Computed values

[DFT (PBE)] HgPb2SnS4 (space group P2/m, No. 10) (remark: doubtful: the cell and its end members may not have kept one structure): Pb3SnS4–Hg3SnS4 mixing energy (Cmmm endmembers as reference) = 25.06 meV/atom